Calculated properties

CaRuCuSi2 in I-4m2 by MACE-MPA-0 (machine-learned potential) => formation energy -0.52 eV per atom
Cd$_3$Se$_2$SnTe$_2$ in R3m by r2SCAN+rVV10 => formation energy -0.48 eV per atom
ordered Sc$_{0.4}$In$_{0.4}$Ga$_{0.2}$N in R-3m by MACE-MPA-0 (machine-learned potential) => formation energy -0.66 eV per atom
Zr8SeS3 in Imm2 by PBEsol => formation energy -1.10 eV per atom
Sr6SeTe5 in C2/m by AM05 (remark: doubtful: it includes the strain energy of another functional's geometry) => formation energy -1.75 eV per atom
Sc3GeTe2 in Immm by r2SCAN => formation energy -1.26 eV per atom
TaNb3C4 in Pm-3m by MACE-MPA-0 (machine-learned potential) => formation energy -0.57 eV per atom
NbPt$_2$Se$_3$Te$_3$ in P3m1 by rev-vdW-DF2 => formation energy -0.39 eV per atom